| crystal | space group | case | functional | remark | result |
|---|---|---|---|---|---|
| (100)-oriented B2 Ir1 surface | Pmmn | d$_{slab}$ = 6.3 Å | r2SCAN | - | mean distance to the nearest neighbour 1.864 Å; distance between the film's outermost nuclei 4.554 Å; shortest distance between two atoms 1.718 Å |
| Ta2AlO6 | P42/mnm | (001) surface, 4.5 Å film | r2SCAN | - | mean distance to the nearest neighbour 1.877 Å; distance between the film's outermost nuclei 2.917 Å; shortest distance between two atoms 1.858 Å |
| (11$\bar{2}$0)-oriented Fr1 Lu1 S2 surface | P6$_3$/mmc | d$_{slab}$ = 4.0 Å | HSE06 | - | mean distance to the nearest neighbour 2.816 Å; distance between the film's outermost nuclei 3.038 Å; shortest distance between two atoms 2.559 Å |
| (010)-oriented Br4 Hg1 Ti2 surface | C2/m | d$_{slab}$ = 5.2 Å | PBEsol | - | mean distance to the nearest neighbour 2.708 Å; distance between the film's outermost nuclei 6.028 Å; shortest distance between two atoms 2.463 Å |
| (100)-oriented As2 Ba1 Ir1 Mn1 surface | I$\bar{4}$m2 | d$_{slab}$ = 7.9 Å | r2SCAN | not the ground state | mean distance to the nearest neighbour 2.607 Å; distance between the film's outermost nuclei 6.552 Å; shortest distance between two atoms 2.361 Å |
| (100)-oriented Cl4 I1 Rb5 surface | C2/m | d$_{slab}$ = 20.5 Å | HSE06 | - | mean distance to the nearest neighbour 3.285 Å; distance between the film's outermost nuclei 19.78 Å; shortest distance between two atoms 3.090 Å |
| (010)-oriented As1 Ga4 N2 P1 surface | Cm | d$_{slab}$ = 5.3 Å | r2SCAN | - | mean distance to the nearest neighbour 2.015 Å; distance between the film's outermost nuclei 4.530 Å; shortest distance between two atoms 1.854 Å |
| (100)-oriented Al1 Mg2 Zn2 surface | P4/mbm | d$_{slab}$ = 13.2 Å | r2SCAN | - | mean distance to the nearest neighbour 2.606 Å; distance between the film's outermost nuclei 11.70 Å; shortest distance between two atoms 2.470 Å |
| Ta5W4Ru | - | (110) film, about 9 Å thick, with Co for the outermost Ru | PBEsol | - | mean distance to the nearest neighbour 2.670 Å; height between the outermost atoms 6.746 Å; distance from a replaced site to the nearest atom of the rest of the film 2.460 Å |
| (11$\bar{2}$0)-oriented Cr1 Na1 Se2 surface | R3m | d$_{slab}$ = 3.7 Å | r2SCAN | - | mean distance to the nearest neighbour 2.530 Å; distance between the film's outermost nuclei 2.067 Å; shortest distance between two atoms 2.408 Å |
| Nb4C2SiGe | P-6m2 | (11-20) surface, 8.0 Å film | r2SCAN | - | mean distance to the nearest neighbour 2.250 Å; distance between the film's outermost nuclei 6.686 Å; shortest distance between two atoms 2.070 Å |
| (11$\bar{2}$0)-oriented Fe1 V2 surface | P$\bar{3}$m1 | d$_{slab}$ = 8.1 Å | r2SCAN | - | mean distance to the nearest neighbour 2.400 Å; distance between the film's outermost nuclei 6.197 Å; shortest distance between two atoms 2.300 Å |